Simulation summary

Crystal	Symmetry	System	Method	Remark	DOS within ~0.2 eV of E_F [states/eV per atom]
Ti3Rh (001)	Cmcm, no. 63	slab thickness = 8.8 Å	vdW-DF3-opt1	-	1.302
Pd3Au2In2Sn	R3m	(11-20) surface, 11.1 Å film	HSE06	doubtful: the cells may differ in a second way, such as a distortion that only some of them made, so their differences needn't come from the stated change	0.280